First-principles data

With transition-state theory on rev-vdW-DF2//r2SCAN+rVV10, we obtain for the reaction Si-H* + SiMe3(NMe2) → Si-NMe2* + SiHMe3 (SiMe3(NMe2) = (dimethylamino)trimethylsilane) on β-Si3N4(0001) surface terminated with 6.0 Si-H and 6.0 NH groups per nm² (1.50 nm² surface unit cell, gas-phase pressure of 10 Pa) (remark: this method missed its lab check on sticking probabilities; with estimated vibrations) a log10 of the net rate per site in s⁻¹ at 150 °C, for this reaction in the absence of competing ones of -23.9, a log10 of the net rate per site in s⁻¹ at 250 °C, for this reaction in the absence of competing ones of -20.0, a log10 of the net rate per site in s⁻¹ at 350 °C, for this reaction in the absence of competing ones of -17.3 and a log10 of the net rate per site in s⁻¹ at 450 °C, for this reaction in the absence of competing ones of -15.3.
With transition-state theory on optB88-vdW//r2SCAN+rVV10, we obtain for the reaction O-H* + SiMe2(nOct)(NMe2) → O-SiMe2(nOct)* + HNMe2 (SiMe2(nOct)(NMe2) = (dimethylamino)dimethyl(octyl)silane) on amorphous SiO2 with a methylated surface, used as a model of SiOCH, having 2.8 Si-CH3 and 1.4 OH per square nanometer (2.90 nm² surface unit cell, gas-phase pressure of 10 Pa) (remark: r2SCAN+rVV10 missed its lab check on sticking probabilities; one patch of a glass that a learned potential made; the slab may have a lower form) a log10 of the net rate per site in s⁻¹ at 150 °C, for this reaction in the absence of competing ones of 2.6, a log10 of the net rate per site in s⁻¹ at 250 °C, for this reaction in the absence of competing ones of 1.2, a log10 of the net rate per site in s⁻¹ at 350 °C, for this reaction in the absence of competing ones of 0.1 and a log10 of the net rate per site in s⁻¹ at 450 °C, for this reaction in the absence of competing ones of -0.6.
With transition-state theory on optB88-vdW//r2SCAN+rVV10, we obtain for the reaction O-[C4H12NSi]* + MoO2Br2 → O-MoOBr2(O[C4H12NSi])* at a full inhibitor layer of bis(dimethylamino)dimethylsilane (bound by SiMe2(NMe2)2 + H* → SiC4H12N* + C2H7N; 1.8 per nm²) on non-crystalline Al2O3 with 7.2 surface OH groups per square nanometer (1.11 nm² surface unit cell, gas-phase pressure of 10 Pa) (remark: not checked against measurements; from a constrained structure, not a true saddle; one patch of a glass that a learned potential made; the product can fall back, so it assumes a further step that takes 1 s; the slab has a lower form; with estimated vibrations) a log10 of the net rate per site in s⁻¹ at 250 °C, for this reaction in the absence of competing ones of -11.5, a log10 of the net rate per site in s⁻¹ at 400 °C, for this reaction in the absence of competing ones of -9.1 and a log10 of the net rate per site in s⁻¹ at 550 °C, for this reaction in the absence of competing ones of -8.8.
With transition-state theory on r2SCAN+rVV10, we obtain for the reaction C2H3O2* + H2 → AcOH + H* at a full inhibitor layer of acetic acid (bound by AcOH → C2H3O2* + ½ H2; 7.4 per nm²) on clean (110) facet of W (1.48 nm² surface unit cell, gas-phase pressure of 10 Pa) (remark: this method missed its lab check on layers' densities and losses; the loss may only thin the layer) a log10 of the net rate per site in s⁻¹ at 150 °C, for this reaction in the absence of competing ones of -17.1, a log10 of the net rate per site in s⁻¹ at 250 °C, for this reaction in the absence of competing ones of -13.2, a log10 of the net rate per site in s⁻¹ at 350 °C, for this reaction in the absence of competing ones of -10.5 and a log10 of the net rate per site in s⁻¹ at 450 °C, for this reaction in the absence of competing ones of -8.6.
With transition-state theory on r2SCAN+rVV10, we obtain for the reaction MoCl5 → MoCl4* + Cl* at a full inhibitor layer of butylphosphonic acid (bound by BuPO3H2 + OH* → PC4H10O3* + H2O; 3.4 per nm²), less one molecule per cell, on non-crystalline TiO2 with 4.1 surface OH groups per square nanometer (1.46 nm² surface unit cell, gas-phase pressure of 10 Pa) (remark: not checked against measurements; from a constrained structure, not a true saddle; one patch of a glass that a learned potential made; the product can fall back, so it assumes a further step that takes 1 s; the reference layer relaxed to a lower form; with estimated vibrations) a log10 of the net rate per site in s⁻¹ at 250 °C, for this reaction in the absence of competing ones of -7.4, a log10 of the net rate per site in s⁻¹ at 400 °C, for this reaction in the absence of competing ones of -8.9 and a log10 of the net rate per site in s⁻¹ at 550 °C, for this reaction in the absence of competing ones of -9.8.
With transition-state theory on optB88-vdW//r2SCAN+rVV10, we obtain for the reaction Hf(NEtMe)4 → Hf(NEtMe)3* + NEtMe* (Hf(NEtMe)4 = tetrakis(ethylmethylamido)hafnium) at a full inhibitor layer of (dimethylamino)trimethylsilane (bound by SiMe3(NMe2) → SiC5H14N* + ½ H2; 1.9 per nm²) on clean (0001) facet of Ru (1.57 nm² surface unit cell, gas-phase pressure of 10 Pa) (remark: not checked against measurements; from a constrained structure, not a true saddle; the inhibitors move aside, over an unknown barrier; the product can fall back, so it assumes a further step that takes 1 s; with estimated vibrations) a log10 of the net rate per site in s⁻¹ at 150 °C, for this reaction in the absence of competing ones of -28.8, a log10 of the net rate per site in s⁻¹ at 250 °C, for this reaction in the absence of competing ones of -27.2 and a log10 of the net rate per site in s⁻¹ at 350 °C, for this reaction in the absence of competing ones of -26.1.
Calculations on the reaction Ru(EtCp)2 → C14H17Ru* + H* (by C-H scission; Ru(EtCp)2 = bis(ethylcyclopentadienyl)ruthenium) at a full inhibitor layer of acetylacetone (enol) (bound by Hacac → C5H7O2* + ½ H2; 2.7 per nm²), less one molecule per cell, on clean (111) facet of Cu (1.48 nm² surface unit cell, gas-phase pressure of 10 Pa) with transition-state theory on rev-vdW-DF2//r2SCAN+rVV10 (remark: not checked against measurements; assumes that the H is carried off; the inhibitors move aside, over an unknown barrier; with estimated vibrations) yield a log10 of the net rate per site in s⁻¹ at 150 °C, for this reaction in the absence of competing ones of -13.6, a log10 of the net rate per site in s⁻¹ at 250 °C, for this reaction in the absence of competing ones of -11.1 and a log10 of the net rate per site in s⁻¹ at 350 °C, for this reaction in the absence of competing ones of -9.4.
Calculations on the reaction [C4H4N]* + Hf(NMe2)4 → NMe2* + [C4H4N]Hf(NMe2)3 (Hf(NMe2)4 = tetrakis(dimethylamido)hafnium) at a full inhibitor layer of pyrrole (bound by pyrrole + OH* → C4H4N* + H2O; 3.3 per nm²), less one molecule per cell, on non-crystalline HfO2 with 6.7 surface OH groups per square nanometer (1.19 nm² surface unit cell, gas-phase pressure of 10 Pa) with transition-state theory on r2SCAN+rVV10 (remark: not checked against measurements; from a constrained structure, not a true saddle; one patch of a glass that a learned potential made; the products lie above the transition state; with estimated vibrations) yield a log10 of the net rate per site in s⁻¹ at 150 °C, for this reaction in the absence of competing ones of -4.0, a log10 of the net rate per site in s⁻¹ at 250 °C, for this reaction in the absence of competing ones of -4.7 and a log10 of the net rate per site in s⁻¹ at 350 °C, for this reaction in the absence of competing ones of -5.2.
Calculations on the reaction Ru(C6H6)(chd) → Ru(C6H6)* + chd (Ru(C6H6)(chd) = (benzene)(1,3-cyclohexadiene)ruthenium) on model native oxide of Cu: Cu2O(100), bridging OH coverage 5.6 per nm² (1.43 nm² surface unit cell, gas-phase pressure of 10 Pa) with transition-state theory on r2SCAN+rVV10 (remark: this method missed its lab check on sticking probabilities; a lower path may exist; from a constrained structure, not a true saddle; with estimated vibrations) yield a log10 of the net rate per site in s⁻¹ at 150 °C, for this reaction in the absence of competing ones of -24.0, a log10 of the net rate per site in s⁻¹ at 250 °C, for this reaction in the absence of competing ones of -19.8, a log10 of the net rate per site in s⁻¹ at 350 °C, for this reaction in the absence of competing ones of -17.0 and a log10 of the net rate per site in s⁻¹ at 450 °C, for this reaction in the absence of competing ones of -14.9.
Calculations on the reaction MoOCl4 → MoOCl3* + Cl* at a full inhibitor layer of aniline (bound by aniline → C6H6N* + ½ H2; 2.6 per nm²) on clean (110) facet of Mo (1.54 nm² surface unit cell, gas-phase pressure of 10 Pa) with transition-state theory on rev-vdW-DF2//r2SCAN+rVV10 (remark: not checked against measurements; each molecule is taken to wait as the bound ion; from a constrained structure, not a true saddle; the adsorbed precursor is ionized, so this holds only at about one per cell; the inhibitors move aside, over an unknown barrier; the product can fall back, so it assumes a further step that takes 1 s; the top may be a constrained point on the way into the layer; with estimated vibrations) yield a log10 of the net rate per site in s⁻¹ at 250 °C, for this reaction in the absence of competing ones of -9.3, a log10 of the net rate per site in s⁻¹ at 400 °C, for this reaction in the absence of competing ones of -7.3 and a log10 of the net rate per site in s⁻¹ at 550 °C, for this reaction in the absence of competing ones of -6.4.
With transition-state theory on rev-vdW-DF2//r2SCAN+rVV10, we obtain for the reaction O-H* + MoOF4 → O-MoOF3* + HF on TiN(111), with a full layer of O in the places of the next N, and H on one O in three (0.93 nm² cell, gas at 10 Pa) (remark: this method missed its lab check on sticking probabilities; crowded by its periodic images; the adsorbed molecule is an ion; with estimated vibrations) a log10 of the net rate per site in s⁻¹ at 150 °C, for this reaction in the absence of competing ones of 4.3, a log10 of the net rate per site in s⁻¹ at 250 °C, for this reaction in the absence of competing ones of 4.2, a log10 of the net rate per site in s⁻¹ at 350 °C, for this reaction in the absence of competing ones of 4.2 and a log10 of the net rate per site in s⁻¹ at 450 °C, for this reaction in the absence of competing ones of 4.1.
Calculations on the reaction HfCl4 → HfCl3* + Cl* at a full inhibitor layer of ethanol (bound by EtOH → C2H5O* + ½ H2; 5.4 per nm²), less one molecule per cell, on bare Co(0001) (1.47 nm² cell, gas at 10 Pa) with transition-state theory on optB88-vdW//r2SCAN+rVV10 (remark: not checked against measurements; from a constrained structure, not a true saddle; the inhibitors move aside, over an unknown barrier; the product can fall back, so it assumes a further step that takes 1 s; the reference layer relaxed to a lower form; the top may be a constrained point on the way into the layer; with estimated vibrations) yield a log10 of the net rate per site in s⁻¹ at 150 °C, for this reaction in the absence of competing ones of -0.8, a log10 of the net rate per site in s⁻¹ at 250 °C, for this reaction in the absence of competing ones of -0.5 and a log10 of the net rate per site in s⁻¹ at 350 °C, for this reaction in the absence of competing ones of -1.2.